First-principles data

At the DFT (r2SCAN) level, Sr2MgPt4Ga3 [No. 115] shows an imaginary dielectric function ε_2 (interband only) at 0.5 eV of 99, an imaginary dielectric function ε_2 (interband only) at 0.75 eV of 58, an imaginary dielectric function ε_2 (interband only) at 1 eV of 41, an imaginary dielectric function ε_2 (interband only) at 1.25 eV of 31, an imaginary dielectric function ε_2 (interband only) at 1.5 eV of 22 and an imaginary dielectric function ε_2 (interband only) at 2 eV of 11.